Compound  Symmetry  Case  Method  Remark  O 1s binding energy minus its site-averaged value in the defect-free lattice [eV]
InGaZnO4  P2/m  Ga and Zn ordered in rows, atom: O with 1 Zn at 1.98 Å and 3 In at 2.15 to 2.17 Å  r²SCAN ΔSCF  such values missed their lab check  -0.24